Task: estimate the HSE03 result for Na2S3 (sodium sulfide) [Cmc2_1, no. 36].
Answer: computed energy gap 2.01 eV

Q: What does LDA (VWN) give for the (0001) surface plane of AgMg3 intermetallic [P6_3/mmc, no. 194] (7.3 Å thick) (remark: doubtful)?
A: The density of states within about 0.2 eV of the Fermi energy is 0.419 states/eV per atom.

Q: What does DFT-LDA give for the (11-20) surface plane of ZrMoN2 (zirconium molybdenum nitride) [P-6m2, no. 187] (4.4 Å thick)?
A: The WF is 3.46 eV.

Task: estimate the RPBE+D3 result for a (110)-oriented zincblende CdO surface (10.9 Å thick).
Answer: valence band maximum below the vacuum level 5.56 eV